First-principles data

La4FeCuO8 [Cmmm] (-1.6% biaxial strain in the (010) plane) was studied in DFT (PBEsol), where its unit-cell parameter a equals 5.526 Å, its unit-cell edge length b equals 12.66 Å, its cell length c equals 5.527 Å, its theoretical density equals 6.897 g/cc, its nearest-neighbor distance averaged over all atoms equals 2.149 Å and its minimum first-shell distance around Fe equals 1.866 Å. Al8C3Si3 [Cm] was studied in DFT (PBE), where its unit-cell parameter a equals 18.90 Å, its unit-cell edge length b equals 3.156 Å, its cell length c equals 7.516 Å, its theoretical density equals 2.502 g/cc, its nearest-neighbor distance averaged over all atoms equals 2.153 Å and its conventional unit cell angle β equals 95.81 degrees. Within DFT (PBE), hexagonal La2O3 (under 3 GPa) is found to have a unit-cell parameter a of 3.931 Å, a cell length c of 6.098 Å, a theoretical density of 6.632 g/cc and an average nearest-neighbor distance at the 7-coordinate La site of 2.527 Å. In experiments on La2O3 (P-3m1) at ambient pressure, the density is 6.51 g/cm³ (approximate). In experiments on La2O3 (hexagonal, P-3m1) at ambient pressure, a = 3.94, c = 6.13 Å. Within DFT (PBEsol), Y2InGaO6 (yttrium indium gallium oxide) [P-6m2] (under 8 GPa) is found to have a unit-cell parameter a of 3.536 Å, a cell length c of 11.61 Å, a theoretical density of 6.057 g/cc, a nearest-neighbor distance averaged over all atoms of 2.028 Å, a minimum first-shell distance around Y of 2.240 Å and a longest Y bond length in the first coordination shell of 2.257 Å.